r2SCAN gives Al<sub>2</sub>Pt<sub>8</sub>Si [C2/m, #12] an elastic constant C<sub>46</sub> of 25.6 GPa.
r2SCAN predicts that Al<sub>5</sub>ZnTi<sub>6</sub> [Cmmm, #65] has an elastic constant C<sub>11</sub> of 168 GPa, an elastic constant C<sub>12</sub> of 96.5 GPa, an elastic constant C<sub>13</sub> of 81.1 GPa, an elastic constant C<sub>22</sub> of 163 GPa, an elastic constant C<sub>23</sub> of 80.7 GPa and an elastic constant C<sub>33</sub> of 178 GPa.
r2SCAN predicts that Ti<sub>4</sub>ZrN<sub>6</sub> [Cmcm, #63] has an elastic constant C<sub>44</sub> of 140 GPa, an elastic constant C<sub>55</sub> of 157 GPa and an elastic constant C<sub>66</sub> of 203 GPa.
r2SCAN+rVV10 predicts that AuS [C2/m, #12] has an elastic constant C<sub>44</sub> of 19.0 GPa, an elastic constant C<sub>55</sub> of 15.3 GPa, an elastic constant C<sub>66</sub> of 4.7 GPa, an elastic constant C<sub>15</sub> of -9.1 GPa, an elastic constant C<sub>25</sub> of 3.8 GPa and an elastic constant C<sub>35</sub> of -7.9 GPa.
r2SCAN predicts that Mg6AlBi [Amm2] has an elastic constant C<sub>11</sub> of 76.9 GPa, an elastic constant C<sub>12</sub> of 30.8 GPa, an elastic constant C<sub>13</sub> of 26.1 GPa, an elastic constant C<sub>22</sub> of 63.0 GPa, an elastic constant C<sub>23</sub> of 34.7 GPa and an elastic constant C<sub>33</sub> of 71.3 GPa.
r2SCAN gives VZr<sub>2</sub>N<sub>2</sub> [C2/m, #12] an elastic constant C<sub>11</sub> of 418 GPa, an elastic constant C<sub>12</sub> of 86.9 GPa, an elastic constant C<sub>13</sub> of 132 GPa, an elastic constant C<sub>22</sub> of 449 GPa, an elastic constant C<sub>23</sub> of 109 GPa and an elastic constant C<sub>33</sub> of 410 GPa.
r2SCAN+rVV10 gives IrRhTe<sub>4</sub> [P2/m, #10] an elastic constant C<sub>11</sub> of 65.3 GPa, an elastic constant C<sub>12</sub> of 35.3 GPa, an elastic constant C<sub>13</sub> of 34.9 GPa, an elastic constant C<sub>22</sub> of 127 GPa, an elastic constant C<sub>23</sub> of 68.8 GPa and an elastic constant C<sub>33</sub> of 128 GPa.
r2SCAN gives ScAgSe<sub>2</sub> [P2<sub>1</sub>2<sub>1</sub>2<sub>1</sub>, #19] an elastic constant C<sub>44</sub> of 26.1 GPa, an elastic constant C<sub>55</sub> of 30.6 GPa and an elastic constant C<sub>66</sub> of 23.8 GPa.
r2SCAN+U gives V<sub>3</sub>Sc<sub>2</sub>O<sub>8</sub> [P-1, #2] an elastic constant C<sub>11</sub> of 288 GPa, an elastic constant C<sub>12</sub> of 123 GPa, an elastic constant C<sub>13</sub> of 129 GPa, an elastic constant C<sub>22</sub> of 314 GPa, an elastic constant C<sub>23</sub> of 121 GPa and an elastic constant C<sub>33</sub> of 356 GPa.
r2SCAN+U gives ScU3O10 [P-1] an elastic constant C<sub>44</sub> of 73.3 GPa, an elastic constant C<sub>55</sub> of 84.4 GPa, an elastic constant C<sub>66</sub> of 102 GPa, an elastic constant C<sub>14</sub> of -23.3 GPa, an elastic constant C<sub>15</sub> of -10.8 GPa and an elastic constant C<sub>16</sub> of 4.7 GPa.
r2SCAN predicts that tugtupite (AlBeNa<sub>4</sub>Si<sub>4</sub>O<sub>12</sub>Cl) has an elastic constant C<sub>16</sub> of -2.2 GPa.
r2SCAN predicts that RbHB<sub>2</sub>P<sub>2</sub>O<sub>9</sub> [P2<sub>1</sub>/c, #14] has an elastic constant C<sub>46</sub> of 6.8 GPa.
r2SCAN gives AuSiF6 [P-1] an elastic constant C<sub>44</sub> of 23.5 GPa, an elastic constant C<sub>55</sub> of 24.8 GPa, an elastic constant C<sub>66</sub> of 13.8 GPa, an elastic constant C<sub>14</sub> of 13.6 GPa, an elastic constant C<sub>15</sub> of -10.3 GPa and an elastic constant C<sub>16</sub> of -2.7 GPa.
r2SCAN gives Al<sub>4</sub>GaAu<sub>3</sub>Ca<sub>2</sub> [P-4m2, #115] an elastic constant C<sub>11</sub> of 124 GPa, an elastic constant C<sub>12</sub> of 47.5 GPa, an elastic constant C<sub>13</sub> of 74.5 GPa, an elastic constant C<sub>33</sub> of 126 GPa, an elastic constant C<sub>44</sub> of 21.8 GPa and an elastic constant C<sub>66</sub> of 27.5 GPa.
r2SCAN predicts that Ag<sub>2</sub>Y<sub>5</sub>Te [I4/mcm, #140] has an elastic constant C<sub>11</sub> of 84.4 GPa, an elastic constant C<sub>12</sub> of 42.9 GPa, an elastic constant C<sub>13</sub> of 47.2 GPa, an elastic constant C<sub>33</sub> of 86.2 GPa, an elastic constant C<sub>44</sub> of 38.1 GPa and an elastic constant C<sub>66</sub> of 20.7 GPa.
r2SCAN+rVV10 predicts that SnBr<sub>4</sub> [P2<sub>1</sub>/c, #14] has an elastic constant C<sub>46</sub> of 0.0 GPa.
r2SCAN predicts that Zn<sub>5</sub>PdCa<sub>6</sub> [Cmmm, #65] has an elastic constant C<sub>11</sub> of 73.4 GPa, an elastic constant C<sub>12</sub> of 17.0 GPa, an elastic constant C<sub>13</sub> of 28.8 GPa, an elastic constant C<sub>22</sub> of 72.1 GPa, an elastic constant C<sub>23</sub> of 29.5 GPa and an elastic constant C<sub>33</sub> of 61.2 GPa.
r2SCAN+rVV10 predicts that Na7In3Se8 [P-1] has an elastic constant C<sub>44</sub> of 18.5 GPa, an elastic constant C<sub>55</sub> of 13.8 GPa, an elastic constant C<sub>66</sub> of 11.9 GPa, an elastic constant C<sub>14</sub> of -3.8 GPa, an elastic constant C<sub>15</sub> of -1.4 GPa and an elastic constant C<sub>16</sub> of -1.0 GPa.
r2SCAN gives Pd<sub>4</sub>Y<sub>3</sub>As<sub>4</sub> [Immm, #71] an elastic constant C<sub>11</sub> of 184 GPa, an elastic constant C<sub>12</sub> of 109 GPa, an elastic constant C<sub>13</sub> of 74.8 GPa, an elastic constant C<sub>22</sub> of 142 GPa, an elastic constant C<sub>23</sub> of 76.1 GPa and an elastic constant C<sub>33</sub> of 208 GPa.
r2SCAN predicts that Cu<sub>2</sub>Si [P-62m, #189] has an elastic constant C<sub>11</sub> of 254 GPa, an elastic constant C<sub>12</sub> of 127 GPa, an elastic constant C<sub>13</sub> of 96.8 GPa, an elastic constant C<sub>33</sub> of 221 GPa and an elastic constant C<sub>44</sub> of 21.9 GPa.
r2SCAN+U gives MnAlSiO5 [Pnnm] an elastic constant C<sub>44</sub> of 77.9 GPa, an elastic constant C<sub>55</sub> of 58.0 GPa and an elastic constant C<sub>66</sub> of 104 GPa.
r2SCAN+rVV10 predicts that Y<sub>5</sub>AsTe<sub>5</sub> [C2/m, #12] has an elastic constant C<sub>11</sub> of 110 GPa, an elastic constant C<sub>12</sub> of 15.8 GPa, an elastic constant C<sub>13</sub> of 34.1 GPa, an elastic constant C<sub>22</sub> of 152 GPa, an elastic constant C<sub>23</sub> of 16.3 GPa and an elastic constant C<sub>33</sub> of 112 GPa.
r2SCAN+rVV10 predicts that r-BN has an elastic constant C<sub>11</sub> of 934 GPa, an elastic constant C<sub>12</sub> of 203 GPa, an elastic constant C<sub>13</sub> of -0.8 GPa, an elastic constant C<sub>33</sub> of 38.1 GPa, an elastic constant C<sub>44</sub> of 6.8 GPa and an elastic constant C<sub>14</sub> of 4.0 GPa.
r2SCAN+U predicts that Ti<sub>18</sub>Mn<sub>3</sub>BaO<sub>38</sub> [P-1, #2] has an elastic constant C<sub>24</sub> of 1.9 GPa, an elastic constant C<sub>25</sub> of -9.1 GPa, an elastic constant C<sub>26</sub> of -12.1 GPa, an elastic constant C<sub>34</sub> of -10.9 GPa, an elastic constant C<sub>35</sub> of -4.6 GPa and an elastic constant C<sub>36</sub> of -9.7 GPa.
r2SCAN+U predicts that WNbO<sub>4</sub> [Cmmm, #65] has an elastic constant C<sub>11</sub> of 494 GPa, an elastic constant C<sub>12</sub> of 23.2 GPa, an elastic constant C<sub>13</sub> of 232 GPa, an elastic constant C<sub>22</sub> of 433 GPa, an elastic constant C<sub>23</sub> of 129 GPa and an elastic constant C<sub>33</sub> of 414 GPa.
r2SCAN gives ReCeB<sub>4</sub> [Pbam, #55] an elastic constant C<sub>11</sub> of 512 GPa, an elastic constant C<sub>12</sub> of 90.7 GPa, an elastic constant C<sub>13</sub> of 122 GPa, an elastic constant C<sub>22</sub> of 513 GPa, an elastic constant C<sub>23</sub> of 125 GPa and an elastic constant C<sub>33</sub> of 468 GPa.
r2SCAN predicts that Ga<sub>3</sub>Y<sub>2</sub>Ge<sub>2</sub> [C2/m, #12] has an elastic constant C<sub>11</sub> of 162 GPa, an elastic constant C<sub>12</sub> of 45.1 GPa, an elastic constant C<sub>13</sub> of 34.1 GPa, an elastic constant C<sub>22</sub> of 131 GPa, an elastic constant C<sub>23</sub> of 59.0 GPa and an elastic constant C<sub>33</sub> of 127 GPa.
r2SCAN+rVV10 predicts that Ge2Se3 [R-3m] has an elastic constant C<sub>11</sub> of 93.5 GPa, an elastic constant C<sub>12</sub> of 40.8 GPa, an elastic constant C<sub>13</sub> of 22.7 GPa, an elastic constant C<sub>33</sub> of 42.2 GPa, an elastic constant C<sub>44</sub> of 4.4 GPa and an elastic constant C<sub>14</sub> of 0.2 GPa.
r2SCAN gives Zn2SiO4 [Pbca] an elastic constant C<sub>11</sub> of 224 GPa, an elastic constant C<sub>12</sub> of 83.5 GPa, an elastic constant C<sub>13</sub> of 90.7 GPa, an elastic constant C<sub>22</sub> of 216 GPa, an elastic constant C<sub>23</sub> of 86.0 GPa and an elastic constant C<sub>33</sub> of 147 GPa.
r2SCAN+rVV10 gives V<sub>2</sub>CrTe<sub>6</sub> [C2/m, #12] an elastic constant C<sub>11</sub> of 45.3 GPa, an elastic constant C<sub>12</sub> of 25.0 GPa, an elastic constant C<sub>13</sub> of 29.4 GPa, an elastic constant C<sub>22</sub> of 68.6 GPa, an elastic constant C<sub>23</sub> of 26.6 GPa and an elastic constant C<sub>33</sub> of 50.7 GPa.
r2SCAN gives HfSc<sub>3</sub>Y [P-1, #2] an elastic constant C<sub>11</sub> of 107 GPa, an elastic constant C<sub>12</sub> of 33.3 GPa, an elastic constant C<sub>13</sub> of 40.3 GPa, an elastic constant C<sub>22</sub> of 103 GPa, an elastic constant C<sub>23</sub> of 35.0 GPa and an elastic constant C<sub>33</sub> of 109 GPa.
r2SCAN predicts that ScAg4 [I4/m] has an elastic constant C<sub>16</sub> of -12.3 GPa.